Q: What does r²SCANh give for B-phase vanadium dioxide?
A: The heat of formation is -2.70 eV per atom.
When VO2 (monoclinic, P21/c) is measured, the formation enthalpy is -718 kJ/mol (298 K).

Task: estimate the r2SCAN result for ordered Hf0.5Zr0.5B2 in #47.
Answer: heat of formation -1.07 eV per atom

Q: What does r2SCAN give for double perovskite Ba2TmNbO6?
A: The heat of formation is -3.45 eV per atom.

Task: estimate the r²SCAN+rVV10 result for gallium(I) bromide in #63.
Answer: heat of formation -0.52 eV per atom

Q: What does r2SCAN give for Mg2Al3B10 in #191?
A: The heat of formation is -0.16 eV per atom.

Task: estimate the optB86b-vdW result for Y2BC2 in #139.
Answer: heat of formation -0.56 eV per atom

Task: estimate the r2SCAN result for La2Hf2O5S2 in #139.
Answer: heat of formation -3.45 eV per atom

Task: estimate the r²SCAN+rVV10 result for ordered In0.875Al0.125Sb in #216.
Answer: heat of formation -0.20 eV per atom

Q: What does r²SCAN+rVV10 give for ScInTe3 in #160?
A: The heat of formation is -0.86 eV per atom.

Q: What does r2SCAN give for rhombohedral Sb2Te3 in R-3m?
A: The heat of formation is -0.13 eV per atom.
Experiment gives it a formation enthalpy of -56.5 kJ/mol (rhombohedral, 298 K).

Q: What does HSE06+D3 give for Sb2Si3O9 in #176?
A: The heat of formation is -2.36 eV per atom.

Task: estimate the HSE06 result for Cu2CdGeTe3Se in #8.
Answer: heat of formation -0.33 eV per atom